First-principles data

HgBa₂F₆ (P3̄m1, no. 164) / r²SCAN0, of the electrons alone, at long wavelengths / double refraction: 0.006 / real part of the refractive index: 1.582
MgSi₂O₅ (P1̄, no. 2) / r²SCAN, of the electrons alone, at long wavelengths / double refraction: 0.017 / real part of the refractive index: 1.514
AgKS (Cmcm, no. 63) / r²SCANh, of the electrons alone, at long wavelengths / double refraction: 0.289 / real part of the refractive index: 2.016
MoNbCuO₆ (Cm, no. 8) / r²SCAN, of the electrons alone, at long wavelengths / double refraction: 0.626 / real part of the refractive index: 2.951
Ti₂Po₃O₁₀ (P1̄, no. 2) / HSE06, of the electrons alone, at long wavelengths / double refraction: 0.196 / real part of the refractive index: 2.406
Na₂KPO₄ (P4̄2₁c, no. 114) / r²SCAN, of the electrons alone, at long wavelengths / double refraction: 0.005 / real part of the refractive index: 1.516
Ta3V5O20 (P4) / r²SCAN+U, of the electrons alone, at long wavelengths / double refraction: 0.322 / real part of the refractive index: 2.278
HfW2O8 (P213) / r²SCAN, of the electrons alone, at long wavelengths / double refraction: 0.000 / real part of the refractive index: 1.819